SrBiO2Br (Cmcm), Sr vacancy, in the growth that favours it most by r2SCAN with HSE06 band edges -> formation energy for E_F in the middle of the band gap 0.98 eV